Computed values

When Mg8Ag6AlGa in I4/mmm is calculated with PBEsol (remark: doubtful: the cell and its end members may not have kept one structure), the mixing energy relative to Mg4Ag3Ga and Mg4Ag3Al in the P4/mmm structure is 1.818 meV/atom.

When Cu8In in I4/mmm is calculated with PBEsol, the C33 is 185.5 GPa, the C44 is 76.72 GPa, the Poisson's ratio from the Hill-averaged bulk and shear moduli is 0.355, the vL (polycrystal) is 4.791 km/s, the transverse wave speed cT in a polycrystalline solid is 2.273 km/s and the Debye temperature from elastic wave velocities is 329.4 K.